Computed values

DFT (LDA) run on Pb2TiRuO6 in P4/mmm finished: DOS near EF (about ±0.2 eV) = 0.369 states/eV per atom, modulus of rigidity (Hill average) = 90.02 GPa, isotropic Young's modulus in the Voigt–Reuss–Hill (VRH) scheme = 237.0 GPa, elastic stiffness c11 = 318.6 GPa, elastic stiffness c12 = 160.8 GPa, elastic stiffness c13 = 151.1 GPa
DFT (PBEsol) run on Cd2SSe in P3m1 finished: directionally averaged hole effective mass (harmonic mean) = 0.231 m_0
PET-OMat-S (machine-learned potential) run on Sb2Te3 (diantimony tritelluride), two-dimensional (2D) nanosheet, -1.6% uniaxial strain along a shortest lattice vector (remark: without LO-TO splitting) finished: highest phonon wavenumber at q = 0 (without LO–TO splitting) = 172 cm^-1
DFT (PBE) run on ScFeSi in Pnma finished: cell length a = 6.544 Å, b-axis lattice constant = 4.054 Å, unit-cell parameter c = 6.650 Å